Computed values

spinel MgMn₂O₄ [I4₁/amd, No. 141], at 600 K / r2SCAN+U / size of cubic forces relative to harmonic forces in per cent for classical thermal motion 22 / percent of heat-carrying phonon scattering due to four-phonon processes 9 / percent of lattice heat conduction due to interband phonon tunneling 8